Compound	Space group	System	Method	Remark	Zero phonon line (electron capture at charge +2) [eV]	Relaxation energy (electron capture at charge +2) [eV]	Mean phonon energy (electron capture at charge +2) [meV]	Lower bound on the Huang Rhys factor (electron capture at charge +2)	Classical barrier to nonradiative capture (electron capture at charge +2) [eV]	Emission peak if radiative (electron capture at charge +2) [eV]
zinc-blende CdTe	F-43m	interstitial Ru	DD-RSH-CAM	a lower state may be missing; this method missed its lab check on levels	1.54	0.25	15	16.7	1.70	1.29